First-principles data

Compound, Space group, System, Method, Result
Y2RuCo3, #166, -, WC, computed band gap 0.00 eV
Ti3MoGe2, #164, -, revTPSS, density of states within about 0.2 eV of the Fermi level 0.729 states/eV per atom
AgAu2TeSe3I, #8, +1.5% axial strain in the [001] direction, r2SCAN, lowest optical phonon at the zone centre (negative if imaginary) 20.25 cm⁻¹
In2GaAsP2, #44, -, r2SCAN, lowest optical phonon at the zone centre (negative if imaginary) 69.85 cm⁻¹; mean lattice thermal conductivity at 300 K 29.11 W/(m K); mean lattice thermal conductivity at 300 K with a single isotope of each element 29.35 W/(m K)